Computed values

DFT-r2SCAN predicts that SrCuMnS3 (space group P21/m) has a magnetic moment on the copper atom of -0.09 Bohr magnetons and a magnetic moment on the manganese atom of 3.96 Bohr magnetons.
DFT-r2SCAN gives TmAuIn (space group P-62m) a resistivity × MFP, worst axis of 70.9 ×10⁻¹⁶ Ω m².
DFT-r2SCAN predicts that ordered Hf0.4Zr0.6 (space group C2/c) has a wavelength of the dip in reflectivity of 700 nm and a minimum reflectance of the dip of 58 %.
DFT-r2SCAN predicts that CaAuIn6 (space group P4/mmm) has a bare intraband plasma frequency ħω_p of 5.08 eV, an unscreened plasma energy (minimum over polarisation directions) of 4.44 eV, a lowest plasmon frequency of 10.90 eV, a −Re(ε)/Im(ε) at a wavelength of 633 nm of 0.40, a solar absorptivity of the opaque material of 31 % and a visible light transmittance of a 10 nm film of 13 %.
DFT-r2SCAN gives Ti5Bi4 (space group I4/m) an average volume of titanium atoms by Bader partitioning of 13.9 Å^3 and an average volume of bismuth atoms by Bader partitioning of 36.5 Å^3.
r2SCAN+rVV10 predicts that Ca6In2NSe (space group Fm-3m) has a dE_g/dP of -3.9 meV/GPa, a calculated slope of Eg versus the natural logarithm of volume of 0.17 eV, a calculated rate of change of the minimum vertical gap with the natural logarithm of volume of 0.17 eV, a slope of ln(magnetic moment) vs. ln(volume) of 0.36 and an inverse volume compressibility of 43.1 GPa.
r2SCAN+rVV10 predicts that C21H19N3O4 (space group P1) has a bulk/shear modulus ratio of 2.80, a longitudinal sound velocity of 3.67 km/s, a speed of sound (transverse waves) of 1.81 km/s, a mean sound speed of 2.03 km/s, a characteristic Debye temperature Θ of 288 K and a minimum lattice thermal conductivity κ_min of 0.92 W/m·K.
DFT-r2SCAN predicts that Mn2InCr3Se8 (space group R-3m) has an average spin moment per Mn atom including induced moments of 5 Bohr magnetons and an average spin moment per Cr atom including induced moments of 3 Bohr magnetons.
DFT-r2SCAN gives Ca4IrZn (space group C2/c) a lightness (L*) of 82, a redness (a*) of 0.00, a b* value of 10 and a C*ab of 10.
r2SCAN+rVV10 predicts that La3PdN (space group P2/m) has an unscreened plasma frequency of 2.05 eV, a Fermi-surface rms average of vF of 2.84 ×10⁵ m/s, a resistivity–mean free path product (ρλ) of 34.7 ×10⁻¹⁶ Ω m², a min. plasma freq. of 1.41 eV, a largest principal plasma frequency of 2.62 eV and a ρ0λ along the best axis of 21.5 ×10⁻¹⁶ Ω m².
DFT-r2SCAN gives Na3OsO4(OH)2 (space group P21/m) an electron m* at 2° relative to [101] of 4.9 mₑ, a conduction-band effective mass along the [10−1] axis of 30 mₑ and an effective mass of electrons along the crystallographic b axis of 46 mₑ.
DFT-r2SCAN predicts that ScZrPd (space group Cmcm) has a DOS at EF of 0.74 per eV per atom.
DFT-r2SCAN predicts that cubic double perovskite Rb2KBiF6 has a ΔEf of -2.80 eV per atom.
DFT-r2SCAN gives MgPt7Sn2P2 (space group I4/mmm) a principal EFG component Vzz at the P site of -2.43 ×10²¹ V/m² and a P-site field-gradient asymmetry parameter of 0.00.
DFT-r2SCAN gives Y2Cr2Ge2C (space group C2/m) a DOS at EF of 0.30 per eV per atom.
r2SCAN shifted to the HSE06 gap gives NaGe (space group P21/c) a calculated absorption onset relative to the band gap of 0.28 eV, an E_onset (direct absorption, α = 10/μm) of 1.83 eV, a direct optical absorption coefficient α at λ = 589 nm of 23 per μm and a maximum theoretical PV efficiency for a 0.5-micrometer-thick absorber (direct absorption only) of 26.5 %.
DFT-r2SCAN predicts that AgPd(BF4)2 (space group C2/m) has a total magnetic moment per atom of 0.08 μ_B/atom.
r2SCAN+U gives Li2CoGeO4 (space group Pc) a principal EFG component Vzz at the Co site of -1.53 ×10²¹ V/m², a Co-site field-gradient asymmetry parameter of 0.18, a size of the Co NMR quadrupolar coupling CQ of 15.5 MHz, a highest-frequency Co NQR line of 3.31 MHz, a principal EFG component Vzz at the Ge site of -0.76 ×10²¹ V/m² and a Ge-site field-gradient asymmetry parameter of 1.
r2SCAN+U gives Li2VP2O7 (space group P-1) an electron DOS effective mass of 0.56 mₑ, a Nc at 300 K of 1.1e+19 cm⁻³, a splitting between the lowest CB and the next like-spin CB of 0.34 eV, a hole density-of-states effective mass of 24 mₑ, a 300 K effective density of valence-band states NV of 3e+21 cm⁻³ and a VB1–VB2 splitting in the spin channel of the VBM of 0.00 eV.
r2SCAN+rVV10 gives KNa2InCl4 (space group P2/m) a formation energy relative to the convex hull of 57 meV/atom, a cohesive energy of the solid of 3.24 eV per atom and a crystallographic density Dx of 2.73 g/cm3.
DFT-r2SCAN predicts that Y2CuAs2 (space group P63/mmc) has an average QTAIM charge of Y of 1.74 e, an average QTAIM charge of Cu of -0.26 e and an average QTAIM charge of As of -1.61 e.
r2SCAN+rVV10 shifted to the HSE06 gap gives Ba2ZnCoO2Te2 (space group P3m1) a refractive index n (λ → ∞) of 2.26, an electronic contribution to the dielectric constant of 5.12, a n(589 nm) of 2.39, a zero-frequency electronic birefringence Δn(0) of 0.195, a Δn(589 nm) of 0.276 and an E_onset (direct absorption, α = 1/μm) of 2.82 eV.
r2SCAN+rVV10 gives C20H36Cl2CuN12O8 (space group P-1) a first-neighbor distance r(N–H) of 1.02 Å, a first-neighbor distance r(C–H) of 1.08 Å, a first-neighbor distance r(C–N) of 1.33 Å, a NN N–N separation of 1.36 Å, a first-neighbor distance r(O–Cl) of 1.45 Å and a first-neighbor distance r(Cu–N) of 2.01 Å.
DFT-r2SCAN predicts that Cs2RbVO4 (space group P21/m) has a 5p orbital population per Cs atom (occupied states) of 5.9, a centroid of the occupied Cs 5p PDOS (E_VBM = 0) of -6.88 eV, a 4p orbital population per Rb atom (occupied states) of 6.0, a centroid of the occupied Rb 4p PDOS (E_VBM = 0) of -9.33 eV, a 3d orbital population per V atom (occupied states) of 3.0 and a centroid of the occupied V 3d PDOS (E_VBM = 0) of -2.27 eV.
DFT-r2SCAN predicts that Ag3SnF7 (space group Cm) has an elastic tensor component C46 of 2.0 GPa.
r2SCAN+rVV10 gives Cu3HfTe4 (space group P-43m) (remark: metallic, and in good metals electrons carry most of the heat) a bulk/shear modulus ratio of 2.05, a longitudinal sound velocity of 2.95 km/s, a speed of sound (transverse waves) of 1.60 km/s, a mean sound speed of 1.79 km/s, a characteristic Debye temperature Θ of 180 K and a minimum lattice thermal conductivity κ_min of 0.39 W/m·K.
DFT-r2SCAN gives V4InC3 (space group P63/mmc) a lightness (L*) of 77, a redness (a*) of 5, a b* value of 0.00 and a C*ab of 5.
r2SCAN + SOC gives CeCu2P2 (space group P-3m1) a spin splitting of the valence band of 0.00 meV, a spin-splitting coefficient αVB of 0.00 eV Å, a spin-splitting energy ΔE (CB) of 0.00 meV and a spin-splitting strength α in the conduction band of 0.00 eV Å.
DFT-r2SCAN predicts that Ti3Ni2Zn3 (space group P-62m) has a ΔEf of -0.31 eV per atom.
DFT-r2SCAN predicts that Sr2BiAmO6 (space group P21/c) has a formation energy relative to the convex hull of 0.0 meV/atom, a cohesive energy of the solid of 5.06 eV per atom, a crystallographic density Dx of 7.68 g/cm3 and an energy of formation including the spin-orbit interaction of -2.548 eV per atom.
DFT-r2SCAN predicts that Mg5Pd10Si16 (space group F-43m) has a NN Si–Si separation of 2.36 Å, a first-neighbor distance r(Pd–Si) of 2.39 Å and a first-neighbor distance r(Mg–Pd) of 2.77 Å.
DFT-r2SCAN predicts that podlesnoite (BaCa2(CO3)2F2) has a bulk/shear modulus ratio of 1.96, a longitudinal sound velocity of 5.53 km/s, a speed of sound (transverse waves) of 3.05 km/s, a mean sound speed of 3.40 km/s, a characteristic Debye temperature Θ of 428 K and a minimum lattice thermal conductivity κ_min of 1.2 W/m·K.